{"compound": "amorphous ternary oxide containing gallium and zinc in a mole ratio of 5 to 1", "system": "Ga atom (bonded to 5 O; 3.89 Å from the defect) at an O vacancy with one H 3.9 Å away (charge -1; as H on metal; the missing O was bonded to 2 Ga and 2 Zn; the metals nearest to the vacant site are Ga at 1.4 Å, Ga at 1.7 Å, Ga at 2.1 Å, Ga at 3.0 Å and Ga at 3.6 Å)", "method": "r²SCAN", "remark": "not checked against measurements; a learned potential made the glass; metals trap two of the electrons; without the cell's charged background, about 0.2 eV higher per unit of positive charge; with the core hole its sign may differ", "Ga 1s BE shift (initial state only) vs. mean Ga BE of the defect-free film [eV]": -0.01, "Ga 1s BE shift (initial state only, same atom, defective minus pristine) [eV]": 0.24}
{"compound": "amorphous Ga-Zn oxide (Ga:Zn = 2:1)", "system": "Ga atom (bonded to 5 O; 2.51 Å from the defect) at an O vacancy holding one H (charge +1; as H on metal; the missing O was bonded to 3 Ga; nearest metals Ga at 1.6 Å, Ga at 2.7 Å, Ga at 3.2 Å, Ga at 3.4 Å and Zn at 3.4 Å)", "method": "r²SCAN", "remark": "not checked against measurements; a learned potential made the glass; without the cell's charged background, about 0.2 eV higher per unit of positive charge; with the core hole its sign may differ", "Ga 1s BE shift (initial state only) vs. mean Ga BE of the defect-free film [eV]": 0.43, "Ga 1s BE shift (initial state only, same atom, defective minus pristine) [eV]": 0.35}
{"compound": "amorphous ternary oxide containing indium and gallium in a mole ratio of 1 to 5", "system": "Ga atom (bonded to 5 O; 2.52 Å from the defect) at interstitial H (charge +1; as a hydroxyl; nearest metals Ga at 2.4 Å, Ga at 2.5 Å, Ga at 2.9 Å, In at 3.0 Å and Ga at 3.1 Å)", "method": "r²SCAN", "remark": "not checked against measurements; a learned potential made the glass; includes a lasting rearrangement of the glass; without the cell's charged background, about 0.2 eV higher per unit of positive charge; with the core hole its sign may differ", "Ga 1s BE shift (initial state only) vs. mean Ga BE of the defect-free film [eV]": 0.01, "Ga 1s BE shift (initial state only, same atom, defective minus pristine) [eV]": 0.21}
{"compound": "amorphous indium gallium zinc oxide with an atomic ratio of In:Ga:Zn = 1:1:4", "system": "Ga atom (bonded to 5 O; 3.89 Å from the defect) at an O vacancy with one H 4.2 Å away (charge -1; as H on metal; the missing O was bonded to 1 In and 3 Zn; the metals nearest to the vacant site are Ga at 1.5 Å, In at 1.8 Å, Zn at 2.5 Å, Zn at 2.6 Å and Zn at 3.3 Å)", "method": "r²SCAN", "remark": "not checked against measurements; a learned potential made the glass; metals trap two of the electrons, and in HSE06 such forms are almost never as stable as charge +1; without the cell's charged background, about 0.2 eV higher per unit of positive charge; with the core hole its sign may differ", "Ga 1s BE shift (initial state only) vs. mean Ga BE of the defect-free film [eV]": -0.36, "Ga 1s BE shift (initial state only, same atom, defective minus pristine) [eV]": -0.04}
{"compound": "amorphous Ga-Zn oxide (Ga:Zn = 1:2)", "system": "Ga atom (with a share of the trapped electrons; neighbours O at 1.92, 1.92 and 1.98 Å; nearest metal Zn at 2.62 Å; 3.78 Å from the defect) at an O vacancy holding one H (charge -1; as H on metal; the missing O was bonded to 4 Zn; nearest metals Zn at 1.7 Å, Zn at 2.0 Å, Zn at 2.3 Å, Zn at 2.7 Å and Zn at 3.3 Å)", "method": "r²SCAN", "remark": "not checked against measurements; a learned potential made the glass; it may ionize in a larger cell; metals trap two of the electrons, and in HSE06 such forms are almost never as stable as charge +1; includes a lasting rearrangement of the glass; without the cell's charged background, about 0.2 eV higher per unit of positive charge; with the core hole its sign may differ", "Ga 1s BE shift (initial state only) vs. mean Ga BE of the defect-free film [eV]": -0.46, "Ga 1s BE shift (initial state only, same atom, defective minus pristine) [eV]": -0.67}
{"compound": "amorphous indium gallium zinc oxide with an atomic ratio of In:Ga:Zn = 1:4:1", "system": "Ga atom (bonded to 6 O; 3.30 Å from the defect) at interstitial H (charge -1; as H on metal; nearest metals Ga at 1.6 Å, Ga at 1.6 Å, Ga at 2.5 Å, Ga at 3.1 Å and Ga at 3.3 Å)", "method": "r²SCAN", "remark": "not checked against measurements; a learned potential made the glass; usually not the lowest form at this charge; includes a lasting rearrangement of the glass; without the cell's charged background, about 0.2 eV higher per unit of positive charge; with the core hole its sign may differ", "Ga 1s BE shift (initial state only) vs. mean Ga BE of the defect-free film [eV]": -0.75, "Ga 1s BE shift (initial state only, same atom, defective minus pristine) [eV]": -0.14}
{"compound": "amorphous In-Ga-Zn oxide (In:Ga:Zn = 2:3:1)", "system": "Ga atom (bonded to 4 O and 1 H; to 4 O without the defect; 1.75 Å from the defect) at an O vacancy holding one H (charge +1; as H on metal; the missing O was bonded to 2 Ga and 1 Zn; nearest metals Ga at 1.7 Å, Zn at 2.2 Å, Ga at 2.2 Å, Zn at 2.8 Å and Ga at 3.2 Å)", "method": "r²SCAN", "remark": "not checked against measurements; a learned potential made the glass; includes a lasting rearrangement of the glass; without the cell's charged background, about 0.2 eV higher per unit of positive charge; with the core hole its sign may differ", "Ga 1s BE shift (initial state only) vs. mean Ga BE of the defect-free film [eV]": 0.62, "Ga 1s BE shift (initial state only, same atom, defective minus pristine) [eV]": 0.58}
{"compound": "amorphous indium gallium zinc oxide with an atomic ratio of In:Ga:Zn = 1:3:2", "system": "Ga atom (bonded to 4 O; 3.12 Å from the defect) at interstitial H (charge -1; as H on metal; nearest metals In at 1.9 Å, Ga at 1.9 Å, Zn at 2.0 Å, Ga at 3.1 Å and Ga at 3.3 Å)", "method": "r²SCAN", "remark": "not checked against measurements; a learned potential made the glass; usually not the lowest form at this charge; without the cell's charged background, about 0.2 eV higher per unit of positive charge; with the core hole its sign may differ", "Ga 1s BE shift (initial state only) vs. mean Ga BE of the defect-free film [eV]": 0.27, "Ga 1s BE shift (initial state only, same atom, defective minus pristine) [eV]": -0.20}